[r²SCAN] Zn3Pd2Ca in Cmcm: formation energy = -0.53 eV/atom
[r²SCAN] Ba3Ga2Al4 in C2/m: volume = 29.0 Å³/atom
[r²SCAN] AuRuP2O8 in P-1: elastic constant (C45) = 7.5 GPa, elastic constant (C46) = -14.7 GPa, elastic constant (C56) = -4.6 GPa
[r2SCAN+rVV10] MgCs2Br3Cl in Immm: electron density of states mass = 0.38 m_e, effective density of conduction states at 300 K = 6e+18 per cm³, distance to the next conduction band = 0.94 eV, hole mass = 7.7 m_e, hole density of states mass = 14 m_e, effective density of valence states at 300 K = 1.3e+21 per cm³
[r²SCAN] SnPdF6 in P-31c: electron effective mass = 13.00 m_e
[r2SCAN+U] InFeTeO6 in P42nm: electron mass (in the ab plane) = 1.8 m_e, electron mass (along c) = 1.3 m_e
[r2SCAN+rVV10] UH4C8O6 in P-1: elastic constant (C44) = 35.9 GPa, elastic constant (C55) = 24.0 GPa, elastic constant (C66) = 15.8 GPa, elastic constant (C14) = -19.5 GPa, elastic constant (C15) = -15.3 GPa, elastic constant (C16) = 16.2 GPa
[r2SCAN+rVV10] Ca5Al2Bi6 in Pbam: nearest neighbours (Al–Bi) = 2.76 Å, nearest neighbours (Ca–Bi) = 3.19 Å